Computed values

Q: What does PBEsol+DMFT give for the F_{i} (q = 0) defect in MgNi2O4 (#63) (42 atoms/cell)?
A: The long-time d-shell moment in the paramagnet (maximum over sites) is 1.481 μB and the maximum equal-time d-shell moment is 1.691 μB.

Q: What does PBEsol+DMFT give for a neutral Co vacancy (next to 4 Ni and 8 Pt) in Co3Pt4Ni (I4/mmm) (32-atom cell)?
A: The long-time d-shell moment in the paramagnet (maximum over sites) is 1.587 μB and the maximum equal-time d-shell moment is 1.905 μB.

Q: What does PBEsol+DMFT give for diiron silicide (10-10) (#189) (slab thickness = 5.6 Å)?
A: The long-time d-shell moment in the paramagnet (maximum over sites) is 2.212 μB and the maximum equal-time d-shell moment is 2.526 μB.

Q: What does PBEsol+DMFT give for the P_{S} defect (next to 3 Ti) in TiMoS2Se2 (#156) (substitution level 1/8)?
A: The long-time d-shell moment in the paramagnet (maximum over sites) is 0.000 μB and the maximum equal-time d-shell moment is 1.763 μB.

Q: What does PBEsol+DMFT give for zircon-type LuCrO4 (110) (slab thickness = 9.9 Å)?
A: The long-time d-shell moment in the paramagnet (maximum over sites) is 1.778 μB and the maximum equal-time d-shell moment is 2.215 μB.

Task: estimate the PBEsol+DMFT result for MnAu3 (0001) (#194) (slab thickness = 7.0 Å) (remark: not the ground state).
Answer: long-time d-shell moment in the paramagnet (maximum over sites) 4.057 μB and maximum equal-time d-shell moment 4.120 μB

Q: What does PBEsol+DMFT give for RuAl2 (#139)?
A: The long-time d-shell moment in the paramagnet (maximum over sites) is 0.042 μB, the maximum equal-time d-shell moment is 1.382 μB and the quasiparticle mass enhancement factor m*/m_b is 1.091.

Q: What does PBEsol+DMFT give for the v_{Mo} (q = 0) defect in Ta2WMoN4 (#10) (32 atoms/cell)?
A: The long-time d-shell moment in the paramagnet (maximum over sites) is 0.135 μB and the maximum equal-time d-shell moment is 1.651 μB.

Q: What does PBEsol+DMFT give for Fe3Sn (#225)?
A: The long-time d-shell moment in the paramagnet (maximum over sites) is 2.423 μB and the maximum equal-time d-shell moment is 2.656 μB.

Task: estimate the PBEsol+DMFT result for the W_{Pt} defect in L12 Fe3Pt (#221) (substitution level 1/8).
Answer: long-time d-shell moment in the paramagnet (maximum over sites) 1.829 μB and maximum equal-time d-shell moment 2.419 μB

Q: What does PBEsol+DMFT give for CuCo2Te4 (#141)?
A: The long-time d-shell moment in the paramagnet (maximum over sites) is 0.078 μB and the maximum equal-time d-shell moment is 1.313 μB.

Q: What does PBEsol+DMFT give for V2WMoTe8 (#156)?
A: The long-time d-shell moment in the paramagnet (maximum over sites) is 0.780 μB and the maximum equal-time d-shell moment is 2.006 μB.

Task: estimate the PBEsol+DMFT result for the Al_{Ge} defect (next to 6 Fe and 3 Ta) in TaFeGe (#189) (x_Al = 11.1%) (remark: doubtful: the result may owe much to the strain of another method's geometry).
Answer: long-time d-shell moment in the paramagnet (maximum over sites) 1.312 μB and maximum equal-time d-shell moment 2.041 μB

Task: estimate the PBEsol+DMFT result for Zr2Fe3Rh (#194).
Answer: long-time d-shell moment in the paramagnet (maximum over sites) 0.766 μB and maximum equal-time d-shell moment 1.977 μB

Q: What does PBEsol+DMFT give for TaCoAl2 (110) (#123) (slab thickness = 6.0 Å)?
A: The long-time d-shell moment in the paramagnet (maximum over sites) is 0.499 μB, the maximum equal-time d-shell moment is 1.427 μB and the quasiparticle mass enhancement factor m*/m_b is 1.502.

Q: What does PBEsol+DMFT give for NaLi2CrO4 (I-42m)?
A: The long-time d-shell moment in the paramagnet (maximum over sites) is 0.929 μB and the maximum equal-time d-shell moment is 1.771 μB.